Simulation summary

SiC (F-43m), interstitial O at the C core of the Lomer edge dislocation, Burgers vector 1/2⟨110⟩, line along ⟨110⟩, glide plane (001), core structure: 5/7 ring, one defect per 12.3 Å of line / r2SCAN (remark: this method missed its lab check in Si; the crystal between the cell's cores is strongly sheared) / dislocation binding energy for a Fermi level 0.34 eV above the valence band maximum, positive if attractive 4.26 eV / dislocation binding energy for a Fermi level 1.66 eV above the valence band maximum, positive if attractive 4.26 eV
Si (Fd-3m), Ti on Si's site at the perfect 60° dislocation, Burgers vector 1/2⟨110⟩, line along ⟨110⟩, glide plane (111), core structure: glide set, with a 5/7 ring and its core atoms paired along the line, one defect per 15.4 Å of line / r2SCAN (remark: this method missed its lab check) / dislocation binding energy for a Fermi level 0.21 eV above the valence band maximum, positive if attractive 1.53 eV / dislocation binding energy for a Fermi level 0.34 eV above the valence band maximum, positive if attractive 1.53 eV